Computed values

Task: estimate the harmonic transition-state theory on optB88-vdW//rev-vdW-DF2 result for the reaction CHCHCCH* → C2H2* + CHC* on Ir(100) (remark: the same calculation in rev-vdW-DF2 missed its lab check on barriers).
Answer: log10 of the forward rate coefficient in s⁻¹ at 200 °C 0.9, log10 of the forward rate coefficient in s⁻¹ at 300 °C 3.1, log10 of the forward rate coefficient in s⁻¹ at 400 °C 4.7 and log10 of the reverse rate coefficient in s⁻¹ per surface site at 300 °C, for unit coverages of the reacting species -0.1

Task: estimate the harmonic transition-state theory on r2SCAN+rVV10//rev-vdW-DF2 result for the reaction of adsorbed Rh(CH2CHCH2)(CO)2 with adsorbed O to give adsorbed Rh(CH2CHCH)(CO)2 and adsorbed OH on Rh(211) pre-covered with 7.5 O atoms per nm² (1.07 nm² cell) (remark: the same calculation in rev-vdW-DF2 missed its lab check on clean surfaces' barriers; the layer rearranges into a higher form than its reference, and a lower one may exist; the slab's lower magnetic state isn't used; may be too fast, as any rise to the separated fragments isn't counted).
Answer: log10 of the forward rate constant in s⁻¹ at 200 °C, per site at unit coverages 1.6, log10 of the forward rate constant in s⁻¹ at 300 °C, per site at unit coverages 3.6 and log10 of the forward rate constant in s⁻¹ at 400 °C, per site at unit coverages 5.0

Task: estimate the harmonic transition-state theory on RPBE//rev-vdW-DF2 result for the reaction Mo(CH2CHCH2)Cp(CO)2* → Mo(cyclo[CCHCHCHCH])(CH2CHCH2)(CO)2* + H* on Mo(110) precovered with 11.4 O per nm² (1.75 nm² cell) (remark: the layer rearranges into a higher form than its reference, and a lower one may exist; the layer has a lower arrangement that the search missed; may be too fast, as any rise to the separated fragments isn't counted; the reactant is unbound in this method, so this means little).
Answer: log10 of the forward rate coefficient in s⁻¹ at 200 °C -5.6, log10 of the forward rate coefficient in s⁻¹ at 300 °C -2.4 and log10 of the forward rate coefficient in s⁻¹ at 400 °C -0.1